DFT results

When the P_As^0 defect (site 8 of 8) in As4P [#8] (30-atom cell) is calculated with PBE+D3(BJ), the avg. 1NN radial relaxation around the defect (+ outward, − inward) is -0.073 Å and the largest displacement of a host atom is 0.087 Å. When the (100) surface of Ni3Pd [Pmmn] (6.3 Å film) is calculated with MEAM (force field), the specific surface energy is 1.49 J/m². We ran r2SCAN+D3(BJ) on a sheet of Bi2S3 [R-3m] (3 layers) and found that its CBM depth below vacuum is 5.24 eV. We ran DFT (PBEsol) on Sc6CdIn [P-6m2] (remark: doubtful) and found that its density of states within about 0.4 eV of the Fermi energy is 1.350 states/eV per atom. When the As_O defect in Sc2O3 [#167] (1 in 24) is calculated with DFT (r2SCAN), the substitution energy is 9.07 eV. We ran PET-OMat-S (machine-learned potential) on MgHg3Te4 [#215] and found that its E_f is -0.33 eV atom⁻¹. When Mg2Be4PN3 [#8] is calculated with DFT (PBEsol), the E_f is -0.80 eV atom⁻¹. We ran HSE06@PBE on an ultrathin sheet of Ge2SSe [#11] (2 layers) and found that its CBM depth below vacuum is 3.35 eV. We ran rSCAN on the Se_N defect in willemite-II Si3N4 (1 in 16) (remark: doubtful: it includes the strain energy of another functional's geometry) and found that its substitution energy is 7.44 eV. When a thin film exposing the (010) face of V2O5 (about 12 Å thick) is calculated with hybrid DFT (HSE06), the valence band maximum below the vacuum level is 7.66 eV. When Sn3Si5 [P-43m] is calculated with WC, the cell volume per atom is 25.4 Å3/atom. We ran DFT (PBE) on a neutral sulfur-on-rhenium antisite defect in ReSTe [#119] (simulation box of 24 atoms) and found that its avg. 1NN radial relaxation around the defect (+ outward, − inward) is -0.236 Å and its largest displacement of a host atom is 0.265 Å. When the v_Al^0 defect (next to 4 Ag and 8 Al) in AgAl3 [#12] (36-atom cell) is calculated with PBE+D3(BJ), the density of states within about 0.4 eV of the Fermi energy is 0.377 states/eV per atom. When CdS (P63mc) is measured, the band gap is 2.42 eV (bulk). When hexagonal CdS is calculated with DFT-LDA, the calculated E_gap is 0.79 eV. When a Zn2SSe(11-20) slab [#156] (7.8 Å film) is calculated with PET-OMat-S+D3(BJ) (machine-learned potential), the specific surface energy is 0.53 J/m². When Pb substituting for Sn in bct Sn [I4/mmm] (12.5% Pb) is calculated with DFT (r2SCAN), the unit cell dimension a is 4.070 Å, the lattice parameter c is 3.350 Å, the doped-site bond distance d_avg, averaged over the 10 nearest neighbours is 3.334 Å and the lattice volume change on a per-atom basis is 2.301 %. We ran DFT (PBEsol) on the C_N defect in Ga2NAs [#160] (1 in 7) and found that its unit cell dimension a is 3.545 Å, its lattice parameter c is 18.24 Å, its doped-site bond distance d_avg, averaged over the 4 nearest neighbours is 2.045 Å and its lattice volume change on a per-atom basis is -0.579 %. When an In2AlP3(11-20) slab [#156] (6.2 Å film) is calculated with PBEsol+D3 (remark: doubtful: it includes the strain energy of another functional's geometry), the specific surface energy is 0.94 J/m². When a neutral S-on-Mo antisite (site 1 of 2) in NbWMo2S8 [Pmm2] (24-atom cell) is calculated with optB88-vdW, the density of states within about 0.4 eV of the Fermi energy is 0.382 states/eV per atom. We ran PBE+D3(BJ) on an ultrathin sheet of Hf2ZrSe6 [#12] (2 layers) and found that its calculated E_g^dir is 0.483 eV. When the v_O^0 defect (next to 1 Hf and 1 Zr) in HfZr3O8 [#121] (24-atom cell, from the pure elements) is calculated with WC (remark: doubtful: it includes the strain energy of another functional's geometry), the E_f is 6.28 eV. When a RhPtO4(010) slab [#65] (6.4 Å film) is calculated with WC, the calculated E_gap is 0.00 eV. When IrPdSi2 [#25] is calculated with optB88-vdW, the density of states within about 0.4 eV of the Fermi energy is 0.300 states/eV per atom. When a CSi7(11-20) slab [#156] (9.1 Å film) is calculated with DFT (PBEsol), the specific surface energy is 0.81 J/m².